First-principles data

At the harmonic transition-state theory on optB88-vdW//rev-vdW-DF2 level, decomposition of adsorbed HCOOH to adsorbed HCO and adsorbed OH on Mo(110) with 5.3 preadsorbed Br atoms per nm² (1.12 nm² cell) (remark: the same calculation in rev-vdW-DF2 missed its lab check on clean surfaces' barriers; the layer rearranges into a higher form than its reference, and a lower one may exist) shows a log10(k_1/s⁻¹), forward step, T = 200 °C of 10.8, a log10(k_1/s⁻¹), forward step, T = 300 °C of 11.2, a log10(k_1/s⁻¹), forward step, T = 400 °C of 11.5 and a lg(k_rev/s⁻¹) at 300 °C, site-normalised, unit coverages of -1.8.
According to harmonic transition-state theory on optB88-vdW//rev-vdW-DF2, the reaction CHCHCHC* → CHCHC* + CH* on Ir(111) (remark: the same calculation in rev-vdW-DF2 missed its lab check on barriers) has a log10(k_1/s⁻¹), forward step, T = 200 °C of 3.8, a log10(k_1/s⁻¹), forward step, T = 300 °C of 5.5, a log10(k_1/s⁻¹), forward step, T = 400 °C of 6.7 and a lg(k_rev/s⁻¹) at 300 °C, site-normalised, unit coverages of 3.2.
At the harmonic transition-state theory on r2SCAN+rVV10//rev-vdW-DF2 level, the elementary step AlH(CH3)2I* → AlH(CH3)I* + CH3* on θ-CuAl2(001) with Al termination (remark: the same calculation in rev-vdW-DF2 missed its lab check on barriers) shows a log10(k_1/s⁻¹), forward step, T = 200 °C of 5.9, a log10(k_1/s⁻¹), forward step, T = 300 °C of 6.8, a log10(k_1/s⁻¹), forward step, T = 400 °C of 7.5 and a lg(k_rev/s⁻¹) at 300 °C, site-normalised, unit coverages of 4.6.
According to harmonic transition-state theory on optB88-vdW//rev-vdW-DF2, the surface reaction CH2CHCHCH(ads) + O(ads) → CH2CHCHC(ads) + OH(ads) on Rh(111) (remark: the same calculation in rev-vdW-DF2 missed its lab check on barriers) has a log10 k_fwd (s⁻¹ per site, unit coverages) at 200 °C of 0.2, a log10 k_fwd (s⁻¹ per site, unit coverages) at 300 °C of 2.5, a log10 k_fwd (s⁻¹ per site, unit coverages) at 400 °C of 4.2 and a lg(k_rev/s⁻¹) at 300 °C, site-normalised, unit coverages of 3.5.
According to harmonic transition-state theory on optB88-vdW//rev-vdW-DF2, the surface reaction CHCHCHO(ads) + O(ads) → CHCHCO(ads) + OH(ads) on Cu(111) (remark: the same calculation in rev-vdW-DF2 missed its lab check on barriers) has a log10 k_fwd (s⁻¹ per site, unit coverages) at 200 °C of 0.8, a log10 k_fwd (s⁻¹ per site, unit coverages) at 300 °C of 2.9, a log10 k_fwd (s⁻¹ per site, unit coverages) at 400 °C of 4.4 and a lg(k_rev/s⁻¹) at 300 °C, site-normalised, unit coverages of 1.7.
According to harmonic transition-state theory on RPBE//rev-vdW-DF2, the surface reaction C2H5(ads) + O(ads) → CH3CH(ads) + OH(ads) on Ru(10-11) has a log10 k_fwd (s⁻¹ per site, unit coverages) at 200 °C of 1.0, a log10 k_fwd (s⁻¹ per site, unit coverages) at 300 °C of 3.2, a log10 k_fwd (s⁻¹ per site, unit coverages) at 400 °C of 4.7 and a lg(k_rev/s⁻¹) at 300 °C, site-normalised, unit coverages of 3.5.
According to harmonic transition-state theory on RPBE//rev-vdW-DF2, the surface reaction H2O_ads + Cl_ads → HCl_ads + OH_ads on Al-terminated Al3Ti(110) (remark: a lower minimum lies just before the saddle) has a log10 k_fwd (s⁻¹ per site, unit coverages) at 200 °C of 6.5, a log10 k_fwd (s⁻¹ per site, unit coverages) at 300 °C of 7.4 and a log10 k_fwd (s⁻¹ per site, unit coverages) at 400 °C of 8.0.
According to harmonic transition-state theory on RPBE//rev-vdW-DF2, the reaction AlH(CH3)Br* → AlH(CH3)* + Br* on Al-terminated γ-TiAl(110) has a log10(k_1/s⁻¹), forward step, T = 200 °C of 11.0, a log10(k_1/s⁻¹), forward step, T = 300 °C of 11.3, a log10(k_1/s⁻¹), forward step, T = 400 °C of 11.5, a lg(k_rev/s⁻¹) at 300 °C, site-normalised, unit coverages of 11.7 and a common logarithm of the reaction probability per molecule striking the surface from the gas at 300 °C of 0.0.
According to harmonic transition-state theory on RPBE//rev-vdW-DF2, the reaction RhCl(CO)2* + AlCl2* → Rh(CO)2* + AlCl3* on Al/Rh-terminated RhAl(110) (remark: close to its periodic image, so may depend on the cell's size; the saddle is only one stage's, and another may be higher; DFT didn't follow the whole path) has a log10 k_fwd (s⁻¹ per site, unit coverages) at 200 °C of 11.0, a log10 k_fwd (s⁻¹ per site, unit coverages) at 300 °C of 11.1, a log10 k_fwd (s⁻¹ per site, unit coverages) at 400 °C of 11.2 and a lg(k_rev/s⁻¹) at 300 °C, site-normalised, unit coverages of 5.8.
At the harmonic transition-state theory on rev-vdW-DF2 level, bond scission in Mo(NH3)Cl2* to give MoCl2* and NH3* on a β-Mo2N(001) slab terminated by Mo and N atoms (remark: this method missed its lab check on barriers) shows a log10(k_1/s⁻¹), forward step, T = 200 °C of 4.7, a log10(k_1/s⁻¹), forward step, T = 300 °C of 6.3 and a log10(k_1/s⁻¹), forward step, T = 400 °C of 7.4.
At the harmonic transition-state theory on r2SCAN+rVV10//rev-vdW-DF2 level, Ni/Si-terminated NiSi(111): SiI3OC(CH3)(CHC(CH3)(O))* -> acac* + SiI3* (acac: acetylacetonate) (remark: the same calculation in rev-vdW-DF2 missed its lab check on barriers; a lower, chelated state may have been missed; only an estimate, as no saddle converged) shows a log10(k_1/s⁻¹), forward step, T = 200 °C of 5.1, a log10(k_1/s⁻¹), forward step, T = 300 °C of 6.5 and a log10(k_1/s⁻¹), forward step, T = 400 °C of 7.5.
At the harmonic transition-state theory on optB88-vdW//rev-vdW-DF2 level, the reaction H2O* + Cl* → HCl* + OH* on the Al/Ir-terminated IrAl(110) surface (remark: the same calculation in rev-vdW-DF2 missed its lab check on barriers; no saddle, and the path may rise further) shows a log10 k_fwd (s⁻¹ per site, unit coverages) at 200 °C of 3.4, a log10 k_fwd (s⁻¹ per site, unit coverages) at 300 °C of 4.8, a log10 k_fwd (s⁻¹ per site, unit coverages) at 400 °C of 5.8 and a lg(k_rev/s⁻¹) at 300 °C, site-normalised, unit coverages of 9.9.